Computed values

crystal, space group, theory, remark, result
Hf3Ga4O12, R3, HSE06, -, computed least direct gap 5.02 eV
CaNaSb, F-43m, HSE06, -, computed least direct gap 2.47 eV
RhAuRb2Br6, Fm-3m, HSE06, -, computed least direct gap 1.11 eV
BiAg3S3, R3m, HSE06, -, computed least direct gap 2.25 eV
Ac2SeS2, Pnma, HSE06, -, computed least direct gap 1.87 eV
vanadium oxydifluoride, Cc, HSE06, -, computed least direct gap 3.91 eV
NbCs3O4, Imm2, HSE06, -, computed least direct gap 5.01 eV
Ag2KBS3, Imm2, r²SCAN+rVV10, -, computed least direct gap 2.12 eV
CaCsBr2Cl, P4/mmm, HSE06, -, computed least direct gap 6.21 eV
MnRb2F5, P4/mmm, HSE06, -, computed least direct gap 4.11 eV; density 3.39 g/cm³
Mo2TlF7, Fm-3m, HSE06, -, computed least direct gap 2.96 eV; density 6.26 g/cm³
MgRbSb, P6_3/mmc, HSEsol, -, computed least direct gap 1.47 eV; density 3.52 g/cm³
dibarium ferrite, C2/m, r²SCAN+U, -, computed least direct gap 2.77 eV
Ta3TmO6, R32, HSE06, 4f levels left out, computed least direct gap 2.72 eV
TiLiF4, I4_1md, r²SCAN+U, -, computed least direct gap 1.89 eV
manganese metagermanate ilmenite, -, r²SCAN+U+rVV10, -, computed least direct gap 2.65 eV